Li6AsPS2Se6 (Cm); vdW-DF-cx (remark: doubtful: it includes the strain energy of another functional's geometry); energy of mixing from Li3PSSe3 and Li3AsSSe3 in the Cm structure: 0.772 meV/atom